Computed values

Ni3PdS4 in P42/m, compare: mixture / PBEsol against the same mixture / energy in PBEsol above the mixture of its competing phases 44 meV per atom
ScNi2Ga in Fm-3m, compare: mixture / PBEsol against the same mixture / energy in PBEsol above the mixture of its competing phases 18 meV per atom
CaMnTc2O6 in R3, compare: mixture / PBEsol against the same mixture relaxed again / energy in PBEsol above the mixture of its competing phases 118 meV per atom
Cr2(CN2)3 in R-3c, compare: mixture / PBEsol against the same mixture / energy in PBEsol above the mixture of its competing phases 118 meV per atom
Ca2(OH)4·3H2O in C2, compare: mixture / PBEsol against the same mixture / energy in PBEsol above the mixture of its competing phases 5 meV per atom
Rb2SrHfO4 in P2/c, compare: mixture / PBEsol against the same mixture / energy in PBEsol above the mixture of its competing phases 13 meV per atom
lanarkite-type lead oxymolybdate, compare: mixture / PBEsol against the same mixture / energy in PBEsol above the mixture of its competing phases -1 meV per atom
Pb(OH)4 in Fdd2, compare: mixture / PBEsol against the same mixture / energy in PBEsol above the mixture of its competing phases 45 meV per atom
Rb2CaH4 in I4/mmm, compare: mixture / PBEsol against the same mixture / energy in PBEsol above the mixture of its competing phases 22 meV per atom
MgBe3SiC3 in P21/m, compare: mixture / PBEsol against the same mixture / energy in PBEsol above the mixture of its competing phases 59 meV per atom
AlBN2 in P21/c, compare: mixture / PBEsol against the same mixture / energy in PBEsol above the mixture of its competing phases 155 meV per atom
I-copper tungsten sulfide in I-42m, compare: mixture / PBEsol against the same mixture / energy in PBEsol above the mixture of its competing phases 75 meV per atom
CuFe3O6 in R3, compare: mixture / PBEsol against the same mixture / energy in PBEsol above the mixture of its competing phases -37 meV per atom
Cu3Au-type ScPt3, compare: mixture / PBEsol against the same mixture / energy in PBEsol above the mixture of its competing phases -137 meV per atom
SrCoOSe in P63mc, compare: mixture / PBEsol against the same mixture / energy in PBEsol above the mixture of its competing phases 52 meV per atom
VWC2 in P63/mmc, compare: mixture / PBEsol against the same mixture / energy in PBEsol above the mixture of its competing phases 30 meV per atom
NaGaTi2O6 in Amm2, compare: mixture / PBEsol against the same mixture / energy in PBEsol above the mixture of its competing phases 43 meV per atom
Os2TiGa in Fm-3m, compare: mixture / PBEsol against the same mixture / energy in PBEsol above the mixture of its competing phases 66 meV per atom
LiSrVO4 (lithium strontium vanadate) in P21/c, compare: mixture / PBEsol against the same mixture / energy in PBEsol above the mixture of its competing phases 13 meV per atom
Cs3InH6 in C2/m, compare: mixture / PBEsol against the same mixture / energy in PBEsol above the mixture of its competing phases 27 meV per atom
Rb3K5Be8O12 in Pm, compare: mixture / PBEsol against the same mixture / energy in PBEsol above the mixture of its competing phases 9 meV per atom
LiSr2FeN2 in P42/mnm, compare: mixture / PBEsol against the same mixture / energy in PBEsol above the mixture of its competing phases 60 meV per atom
C15 YCo2, compare: mixture / PBEsol against the same mixture / energy in PBEsol above the mixture of its competing phases -18 meV per atom
PaNi2B2C in I4/mmm, compare: mixture / PBEsol against the same mixture / energy in PBEsol above the mixture of its competing phases -10 meV per atom